Computed values

Calculations on Nb5Ge3C in P63/mcm with r2SCAN, intrinsic part, bands filled at 300 K yield a r2SCAN spin Hall conductivity with spin polarization parallel to the spin current of 6 ħ/e S/cm and an intrinsic spin Hall conductivity calculated with r²SCAN of -218 ħ/e S/cm.

Calculations on cubic Pd3CaO4 in No. 223 with r2SCAN, intrinsic part, bands filled at 300 K yield a r2SCAN spin Hall conductivity with spin polarization parallel to the spin current of 0 ħ/e S/cm and an intrinsic spin Hall conductivity calculated with r²SCAN of 217 ħ/e S/cm.

Calculations on monoclinic Hf5N2 in No. 15 with r2SCAN, intrinsic part, bands filled at 300 K yield a r2SCAN spin Hall conductivity with spin polarization parallel to the spin current of 92 ħ/e S/cm and an intrinsic spin Hall conductivity calculated with r²SCAN of -196 ħ/e S/cm.

Calculations on 211 MAX phase AlTa2C with r2SCAN, intrinsic part, bands filled at 300 K yield a r2SCAN spin Hall conductivity with spin polarization parallel to the spin current of 91 ħ/e S/cm and an intrinsic spin Hall conductivity calculated with r²SCAN of -429 ħ/e S/cm.

Calculations on rhombohedral InSb2Te4 in No. 166 with r2SCAN, intrinsic part, bands filled at 300 K yield a r2SCAN spin Hall conductivity with spin polarization parallel to the spin current of 40 ħ/e S/cm and an intrinsic spin Hall conductivity calculated with r²SCAN of 90 ħ/e S/cm.

Calculations on cubic Ga4Ni4Ca3 in No. 217 with r2SCAN, intrinsic part, bands filled at 300 K yield a r2SCAN spin Hall conductivity with spin polarization parallel to the spin current of 0 ħ/e S/cm and an intrinsic spin Hall conductivity calculated with r²SCAN of 249 ħ/e S/cm.

Calculations on orthorhombic Ta3C2 in No. 71 with r2SCAN, intrinsic part, bands filled at 300 K yield a r2SCAN spin Hall conductivity with spin polarization parallel to the spin current of 148 ħ/e S/cm and an intrinsic spin Hall conductivity calculated with r²SCAN of -769 ħ/e S/cm.

Calculations on CdI2-type PdTe2 with r2SCAN, intrinsic part, bands filled at 300 K yield a r2SCAN spin Hall conductivity with spin polarization parallel to the spin current of 228 ħ/e S/cm and an intrinsic spin Hall conductivity calculated with r²SCAN of 34 ħ/e S/cm.